DFT results

NbZrHf2O8 (Pmm2, #25), (001) biaxial strain, ε∥ = +1.6%, ε⊥ = 0 by PET-OMat-S (machine-learned potential) -> E_strain 9.830 meV/atom, mean biaxial stress (tension positive) 8.471 GPa
PX-phase lead titanate, (110) biaxial strain, ε∥ = -2.25%, ε⊥ = 0 by PBE0 (remark: doubtful: it includes the strain energy of another functional's geometry) -> E_strain 0.327 meV/atom
ordered Ta5Ge1.5Si1.5 (Fmm2, #42), uniaxial strain ∥ [100]: +2% by PET-OMat-S (machine-learned potential) -> E_strain 6.196 meV/atom, uniaxial stress (tension positive) 5.944 GPa
L12 Au3Pt (Pm-3m, #221), uniaxial strain ∥ [111]: +1% by EAM (force field) -> E_strain 0.792 meV/atom, uniaxial stress (tension positive) 1.470 GPa
In2SbAs (P-4m2), +1% biaxial strain in the (001) plane by GGA-PBEsol -> E_strain 0.886 meV/atom, mean biaxial stress (tension positive) 0.567 GPa
α-gallium nitride, uniaxial strain ∥ [0001]: +2%, transverse dimensions constant by PET-OMAD-S (machine-learned potential) -> E_strain 5.072 meV/atom, uniaxial stress (tension positive) 6.984 GPa
Ge9SnSi2 (Cm, #8), uniaxial strain ∥ [010]: +3% by GFN1-xTB (tight binding) -> E_strain 5.734 meV/atom, uniaxial stress (tension positive) 2.403 GPa
GeSi3 (P3m1), +1.6% uniaxial strain along [0001], other dimensions held by MACE-MPA-0 (machine-learned potential) -> E_strain 3.151 meV/atom, uniaxial stress (tension positive) 2.946 GPa
ordered Sc0.5In0.5N (R-3m, #166), under biaxial strain of -2.4% in the (0001) plane by DFT-LDA -> E_strain 20.49 meV/atom, mean biaxial stress (tension positive) -12.14 GPa
Sn2GeTe3 (P-3m1, #164), (0001) biaxial strain, ε∥ = +2%, ε⊥ = 0 by GGA-PBEsol -> E_strain 6.095 meV/atom, mean biaxial stress (tension positive) 1.706 GPa
ScGaO3 (C2/m), +2.25% shear strain between [001] and [010] by PET-OMat-S (machine-learned potential) -> E_strain 1.096 meV/atom, shearing stress 1.251 GPa
baddeleyite-type TiO2 (P21/c), +3% shear strain between [001] and [010] by r²SCAN -> E_strain 1.986 meV/atom, shearing stress 2.167 GPa
AlInO3 (R3c, #161), under biaxial strain of +1% in the (0001) plane by GGA-PBE -> E_strain 2.630 meV/atom, mean biaxial stress (tension positive) 4.245 GPa
Fe3Co2 (Fmmm), +2.25% biaxial strain in the (001) plane, other dimensions held by EAM (force field) -> E_strain 14.51 meV/atom, mean biaxial stress (tension positive) 8.512 GPa
MgSeO4 (magnesium selenate) (Cmcm, #63), under biaxial strain of -1.5% in the (001) plane by PET-MAD-S 1.6 (machine-learned potential) -> E_strain 3.122 meV/atom, mean biaxial stress (tension positive) -2.775 GPa
SbAsP2 (P1, #1), [010]–[100] shear strain: +2.25% by PBE+D3(BJ) -> E_strain 2.433 meV/atom, shearing stress 1.625 GPa
ordered Mg0.5Zn0.5O (P3m1, #156), [1-100]–[11-20] shear strain: +4.5% by PBE+U -> E_strain 3.700 meV/atom, shearing stress 2.152 GPa
Mo5B6 (Cmmm), +3% biaxial strain in the (001) plane, other dimensions held by MACE-MPA-0 (machine-learned potential) -> E_strain 42.98 meV/atom, mean biaxial stress (tension positive) 21.12 GPa
PtNi (R-3m, #166), under biaxial strain of -1% in the (0001) plane by MEAM (force field) -> E_strain 3.401 meV/atom, mean biaxial stress (tension positive) -4.245 GPa
In4P2AsSb (P-4m2, #115), under biaxial strain of +1.5% in the (001) plane by MACE-MPA-0 (machine-learned potential) -> E_strain 2.419 meV/atom, mean biaxial stress (tension positive) 0.869 GPa
ordered In0.5Ga0.5Se, two-dimensional structure, in-plane εxx = εyy = +2.25% by MACE-MPA-0 (machine-learned potential) -> E_strain 7.902 meV/atom, mean normal membrane stress (tension positive) 1.559 N/m
Ta2ScYO8 (P2, #3), under biaxial strain of +1.5% in the (010) plane by r²SCAN -> E_strain 5.458 meV/atom, mean biaxial stress (tension positive) 4.964 GPa
ordered Hf0.25Zr0.75O2 (P1, #1), (001) biaxial strain, ε∥ = -4.5%, ε⊥ = 0 by GGA-PBE -> E_strain 81.49 meV/atom, mean biaxial stress (tension positive) -24.47 GPa
MoNb7N8 (Pmm2, #25), under biaxial strain of -0.8% in the (010) plane by PET-OMat-S (machine-learned potential) -> E_strain 2.981 meV/atom, mean biaxial stress (tension positive) -5.454 GPa